{"formula": "Cl-covered Si(001)-(2×1) with rebonded SB step edges, apart from the reacting sites", "case": "reaction CH3* + H* → CH4(g) (recombinative desorption) at two neighbouring rebonded atoms at a step's foot (Ge-CH3 and Ge-H), 4.73 nm² supercell", "xc": "transition-state theory on HSE06-D3(BJ)//r²SCAN+rVV10 with a ωB97M-V cluster correction", "remark": "r2SCAN+rVV10 missed its lab check on barriers; a state with two lone dangling bonds may have a lower, spin-polarized form", "decadic logarithm of the kinetic constant for passing over the barrier, k in s⁻¹, at 400 °C": -7.1, "decadic logarithm of the kinetic constant for passing over the barrier, k in s⁻¹, at 600 °C": -2.4, "decadic logarithm of the kinetic constant for passing over the barrier, k in s⁻¹, at 800 °C": 0.5, "decadic logarithm of the kinetic constant for passing over the barrier, k in s⁻¹, at 1000 °C": 2.5}